First-principles data

| compound | space group | case | method | remark | result |
|---|---|---|---|---|---|
| Si2H6* → SiH3SiH2* + H* step on ruthenium/silicon-terminated CsCl-type RuSi(110) | - | - | harmonic transition-state theory on r²SCAN+rVV10//rev-vdW-DF2 | the same calculation in rev-vdW-DF2 missed its lab check on barriers; an adsorbate has partly split; it probably has a faster way to split | log10 of the forward rate constant in s⁻¹ (200 °C) 8.4; log10 of the forward rate constant in s⁻¹ (300 °C) 9.4; log10 of the forward rate constant in s⁻¹ (400 °C) 10.2 |
| bare TiN(100) surface | - | reaction [C4H9S]* + Ru(dmbd)(CO)3 → [C4H9S]Ru(dmbd)(CO)2* + CO (Ru(dmbd)(CO)3 = tricarbonyl(2,3-dimethylbutadiene)ruthenium) at a full inhibitor layer of butanethiol (bound by BuSH → C4H9S* + ½ H2; 5.6 per nm²), 1.78 nm² cell | r²SCAN+rVV10 | not checked against measurements; from a constrained structure, not a true saddle; its electronic state is in doubt; the reference layer relaxed to a lower form | activation barrier (from the adsorbed state) 5.13 eV |
| gas-phase dissociation CuMe → Cu + CH3 | - | - | B2GP-PLYP-D3(BJ)//ωB97X-D3(BJ) | not checked against measurements | bond dissociation energy at 0 K 2.38 eV |
| gaseous InH3 | - | name: indium trihydride | ωB97X-D3(BJ) | - | Hirshfeld charge on the In atom 0.45 e; Hirshfeld charge on each H atom -0.15 e |
| gas-phase dissociative electron attachment e⁻ + VO(OiPr)3 → VO(OiPr)2⁻ + OiPr | - | - | PBE0-D3(BJ)//ωB97X-D3(BJ) | not checked against measurements | thermochemical threshold energy at 0 K 2.34 eV |
| Si0.5Ge0.5(100) with 6.5 O atoms per nm² adsorbed onto its 2×1 phase of doubly Cl-occupied dimers (one Cl on each atom) | - | reaction H2O(g) → O(surface) + H2(g), 1.23 nm² cell | r²SCAN+rVV10 | this method missed its lab check on metals; a rebuilt layer, which a real surface needn't reach; one random arrangement of the alloy | mean reaction energy (from zero up to this coverage) -1.43 eV |
| monoclinic ZrO2 | P21/c | W on Zr's site, in its lowest form at each charge | HSE06 hybrid DFT | not checked against measurements | relaxation volume (charge 0) -3.4 Å³ |
| the gas-phase dissociation InCl3(PMe3) → InCl3 + PMe3 | - | - | PBE0-D3(BJ)//ωB97X-D3(BJ) | not checked against measurements | bond dissociation energy at 0 K 1.59 eV |
| Al(CH3CH(CH2)CH3)2(N(CH3)2) adsorbed on Al/Sc-terminated Al3Sc(111) | - | - | rev-vdW-DF2 | - | shortest bond from adsorbate Al to surface Al 2.94 Å; shortest bond from adsorbate Al to surface Sc 3.12 Å; shortest bond from adsorbate N to surface Sc 2.29 Å; longest Al-C bond length within the adsorbate 2.03 Å; C-C bond length within the adsorbate 1.53 Å; Al-N bond length within the adsorbate 1.97 Å |
| reaction Co(tmeda)(C2H5)Cl* + H* → Co(tmeda)Cl* + C2H6* on Al/Co-terminated CoAl(110) | - | tmeda: tetramethylethylenediamine | RPBE//rev-vdW-DF2 | the program warned about an electronic state | activation barrier from the separately adsorbed reactants 1.14 eV |
| pair of N-on-S defects facing each other across a suspended 2H-WS2 monolayer | - | - | rev-vdW-DF2 | not checked against measurements | formation energy when neutral (from N2 gas and α-S) 3.35 eV |
| gaseous Ru(CO)2(PF3) | - | name: dicarbonyl(trifluorophosphine)ruthenium | ωB97M-V//ωB97X-D3(BJ) | - | Ru 4d share of the orbital emptied by vertical ionization 79 %; Ru 5s share of the orbital emptied by vertical ionization 8 %; C 2p share of the orbital emptied by vertical ionization 5 %; root-mean-square radius of the orbital emptied by vertical ionization 1.4 Å |
| CrB-type CaSi | Cmcm | averaged over orientations, single crystal with fully diffuse surfaces | r²SCAN + a Boltzmann size-effect model | not checked against measurements; its bulk resistivity comes from a calculation that missed its lab check | thin-film resistivity at 295 K (5 nm thick) 80.8 μΩ cm; thin-film resistivity at 295 K (10 nm thick) 62.2 μΩ cm; thin-film resistivity at 295 K (20 nm thick) 52.2 μΩ cm; thin-film resistivity at 295 K (50 nm thick) 46.2 μΩ cm |
| TiC | Fm-3m | B migration by the interstitial mechanism, at the highest saddle for diffusion in three dimensions, B next to 2 C | r2SCAN meta-GGA | - | vibrational energy ħω of B in the fixed host (lower of two modes across the path) 121 meV; vibrational energy ħω of B in the fixed host (higher of two modes across the path) 144 meV |
| Pca2_1 Hf0.5Zr0.5O2(111) ferroelectric capacitor with Pd(111) electrodes under short-circuit boundary conditions | - | 6 cation planes thick, ordered alloy, fcc Pd strained to fit the film, abrupt single-domain model, polarization counted from cubic fluorite, planes counted from the interface that the polarization points away from | r²SCAN+rVV10 | not checked against measurements | density of states at the Fermi level in cation plane 1 0.033 per eV per cation; density of states at the Fermi level in cation plane 2 0.0021 per eV per cation; density of states at the Fermi level in cation plane 3 0.00011 per eV per cation; density of states at the Fermi level in cation plane 4 0.00015 per eV per cation; density of states at the Fermi level in cation plane 5 0.0025 per eV per cation; density of states at the Fermi level in cation plane 6 0.034 per eV per cation |
| In-Ga-O in the amorphous phase (In:Ga at. ratio 1:1) | - | Ga atom (neighbours O at 1.87, 1.90, 1.94 and 1.99 Å; H at 1.69 Å; nearest metal In at 3.10 Å; 1.69 Å from the defect) at interstitial H (charge -1; as H on metal; nearest metals Ga at 1.7 Å, In at 2.0 Å, In at 2.7 Å, Ga at 3.0 Å and In at 3.6 Å) | LAK ΔSCF on r²SCAN geometries | not checked against measurements; a learned potential made the glass; usually not the lowest form at this charge; without the cell's charged background, about 0.2 eV higher per unit of positive charge | core-level Ga 2p binding-energy shift (relative to its element's mean in the defect-free film) -0.60 eV |
| gas-phase dissociative electron attachment e⁻ + Si(allyl)H3 → Si(allyl)H2⁻ (rearranged) + H | - | - | ωB97M-V//ωB97X-D3(BJ) | not checked against measurements | thermochemical threshold energy at 0 K 2.48 eV |
| Ag cluster with 4 atoms on Ta(110) | - | unreacted with the surface | RPBE | the same calculation in r2SCAN+rVV10 missed its lab check | energy of the heaped or upright form less the flat-lying form 1.12 eV |
| InGaZnO4 in a low-density amorphous state at 4.75 g/cm³ | - | In atom (neighbours O at 2.04, 2.09, 2.13, 2.19 and 2.22 Å; nearest metal Ga at 2.95 Å; 4.76 Å from the defect) at an O vacancy (charge +1; the missing O was bonded to 3 In; nearest metals In at 2.2 Å, In at 2.3 Å, In at 3.0 Å, Zn at 3.2 Å and In at 3.7 Å) | HSE06 on r²SCAN geometries | not checked against measurements; a learned potential made the glass; this method's Ga and In couplings were 30 to 70% too small in two measured radicals; the isotropic part lacks core polarization; this form is never the stable one in HSE06 | isotropic ¹¹⁵In hyperfine coupling 196 MHz; principal ¹¹⁵In hyperfine value (smallest in size) 193 MHz; principal ¹¹⁵In hyperfine value (middle in size) 193 MHz; principal ¹¹⁵In hyperfine value (largest in size) 201 MHz |
| otherwise clean Ge(001)-2×1 under −3.0% in-plane strain | - | reaction SiH2* → SiH* + H* (decomposition of an adsorbed fragment; the group's H moves to a surface Ge atom that is two bonds from its site) bridging the two atoms of one dimer (Ge and Ge), 2.41 nm² cell | r²SCAN+rVV10 | this method missed its lab check on barriers; the surface rearranged as it relaxed | activation barrier 1.40 eV; reverse barrier 0.98 eV |
| WAlB | Cmcm, No. 63 | r2SCAN structure, axes c < a < b | r²SCAN + Boltzmann transport with a constant mean free path | not checked against measurements | transverse orbital magnetoresistance Δρ/ρ (averaged over three axes, with field times mean free path at 100 T nm) 2.7 %; transverse orbital magnetoresistance Δρ/ρ (averaged over three axes, with field times mean free path at 1000 T nm) 71 %; longitudinal orbital magnetoresistance Δρ/ρ (averaged over three axes, with field times mean free path at 100 T nm) 1.3 %; longitudinal orbital magnetoresistance Δρ/ρ (averaged over three axes, with field times mean free path at 1000 T nm) 23 % |
| surface reaction Ta(CH3)2NCl2(ads) + H(ads) → Ta(CH3)NCl2(ads) + CH4(ads) on N-terminated ε-TaN(10-11) | - | - | harmonic transition-state theory on RPBE//rev-vdW-DF2 | a lower path, on which other bonds change too, may exist; a much lower path may exist | log10 of the forward rate constant in s⁻¹ (200 °C, per site at unit coverages) -5.1; log10 of the forward rate constant in s⁻¹ (300 °C, per site at unit coverages) -1.9; log10 of the forward rate constant in s⁻¹ (400 °C, per site at unit coverages) 0.4; log10 of the backward rate constant in s⁻¹ (300 °C, per site at unit coverages) -6.8 |
| an isolated pair of neutral Mg and V atoms | - | lowest electronic state found, relative to the separate atoms | scalar-relativistic ωB97M-V | not checked against measurements | interaction energy (0.15 Å apart) 9676.4 eV; interaction energy (0.2 Å apart) 5526.5 eV; interaction energy (0.25 Å apart) 3473.2 eV; interaction energy (0.3 Å apart) 2361.4 eV; interaction energy (0.35 Å apart) 1657.9 eV; interaction energy (0.4 Å apart) 1154.8 eV |
| cubic Y2O3 | Ia-3, No. 206 | oxygen vacancy (VO), in its lowest form at each charge | r2SCAN meta-GGA | not checked against measurements | lowest principal value of the elastic dipole (positive if it expands the crystal) (charge +2, Fermi level at the valence band top) 0.8 eV; middle principal value of the elastic dipole (positive if it expands the crystal) (charge +2, Fermi level at the valence band top) 3.3 eV; highest principal value of the elastic dipole (positive if it expands the crystal) (charge +2, Fermi level at the valence band top) 5.0 eV |
| isolated Zn⁰–Zr⁰ atom pair | - | lowest electronic state found, relative to the separate atoms | scalar-relativistic r²SCAN | not checked against measurements; r2SCAN's free Zr atom has a configuration that isn't the lowest in CCSD(T) | interaction energy (1 Å apart) 128.5 eV; interaction energy (1.1 Å apart) 83.22 eV; interaction energy (1.2 Å apart) 54.52 eV; interaction energy (1.3 Å apart) 36.14 eV; interaction energy (1.4 Å apart) 24.21 eV; interaction energy (1.5 Å apart) 16.30 eV |
| GaN | - | substitutional boron impurity at the gallium site adjacent to an interstitial hydrogen atom (B_Ga–H_i), charge +1, atom: N with 1 H at 1.01 Å and 3 Ga at 1.94 to 1.95 Å, 1.0 Å from the defect | PBEsol ΔSCF on r²SCAN geometries | such values missed their lab check | core-level N 1s binding-energy shift (relative to the perfect crystal) 0.94 eV |
| IrAl(110) (CsCl structure) roughened with 0.25 ML of native adatoms randomly placed on lattice sites | - | mean of 2 samples, 101 Å² surface cell | r2SCAN meta-GGA | not checked against measurements; a wider cell would probably scatter more | fraction of reflected electrons that keep their in-plane wavevector 0.72; fraction of electrons reflected into another band 0.15 |
| Si | - | interstitial carbon atom (C_i), charge -1, spin 1/2, about Cs symmetry, nucleus: Si with 4 Si at 2.32 to 2.36 Å, 3.68 Å from the atom with the most spin, mean of 2 alike | PBEsol on HSE06 geometries | the isotropic part lacks core polarization | isotropic ²⁹Si hyperfine coupling a -14.7 MHz; axial ²⁹Si hyperfine coupling b (A∥ = a + 2b) -2.25 MHz |
| half-Heusler MgCuBi | F-43m, No. 216 | r2SCAN structure | r²SCAN + Boltzmann transport with a constant mean free path | not checked against measurements | transverse orbital magnetoresistance Δρ/ρ (averaged over three axes, with field times mean free path at 100 T nm) 1.9 %; transverse orbital magnetoresistance Δρ/ρ (averaged over three axes, with field times mean free path at 1000 T nm) 68 %; longitudinal orbital magnetoresistance Δρ/ρ (averaged over three axes, with field times mean free path at 100 T nm) 1.5 %; longitudinal orbital magnetoresistance Δρ/ρ (averaged over three axes, with field times mean free path at 1000 T nm) 23 % |
| Ti on Hf's site in a stack of amorphous HfO2 and amorphous SiO2 between TiN(001) electrodes with 1.7 more O per nm² | - | 2.1 Å from the electrode's outer plane at interface 1 (with the amorphous HfO2), at a site bonded to 1 N + 6 O, 8.6×10¹³ per cm² | HSE06 hybrid DFT | one site in one model; includes a wider rearrangement of the stack; a hybrid's energy for a metal is a doubtful reference; not checked against measurements | formation energy at the electrode's Fermi level (against hcp Ti and hcp Hf) 0.43 eV |
| GaSb | - | substitutional hydrogen impurity at the antimony site (HSb) | DD-RSH-CAM | an unsure finite-size correction; a charge may not be stable; spin-orbit coupling matters here, and is left out | transition level above valence band (+2/0) 0.05 eV; transition level below conduction band (+2/0) 0.96 eV |
| reaction HBr* → Br* + H* on Si-terminated C54-TiSi2(111) precovered with 18.4 Si per nm² | - | 1.36 nm² cell | RPBE//rev-vdW-DF2 | the surface itself rearranges; the layer rearranges into a lower form than its reference; the layer is metastable; a lower path, on which other bonds change too, may exist | energy of the transition state relative to the gas-phase reactant 0.01 eV |